compound, case, functional, remark, result
N vacancy with added F near the interface of Al2O3 on GaN(0001), 1.5 Å into the GaN from its (0001) gallium-face interface with Al2O3 (interface 1), DFT-r2SCAN, one site in one model; the same calculation in HSE06 missed its lab check, transition level above valence band of GaN (+2/0) 1.62 eV
N vacancy close to the SiO2/GaN interface for the two polar orientations of GaN, "3.9 Å inside GaN from its Ga-polar (0001) interface with SiO2 (interface 1), bonded to 4 Ga", DFT-r2SCAN, one site in one model; one charge is only metastable; the same calculation in HSE06 missed its lab check, transition level above valence band of GaN (+2/+1) -0.04 eV; transition level above valence band of GaN (0/-1) 2.37 eV